Calculated properties

| Formula | Space group | Method | Mean Bader basin volume V_Bader of Ti [Å^3] | Mean Bader basin volume V_Bader of Mn [Å^3] | Mean Bader basin volume V_Bader of Pd [Å^3] |
|---|---|---|---|---|---|
| Pd14MnTi | No. 123 | r2SCAN | 9.4 | 10.6 | 15.6 |